## (001) ordered Zr0.5Ti0.5O2 surface [#4], 10.3-Å-thick slab
PBE results
CBM depth below vacuum: 1.65 eV